First-principles data

With r²SCAN, we obtain for the aluminum interstitial (Al_i) in zinc-blende indium phosphide (F-43m, No. 216) (q = +3) an Al-P bond length (4 nearest P atoms) of 2.43 Å, a k_stretch(Al–P) for the 4 nearest P atoms of 3.5 eV/Å², an Al-In bond length (6 nearest In atoms) of 3.18 Å and a k_stretch(Al–In) for the 6 nearest In atoms of 1.9 eV/Å².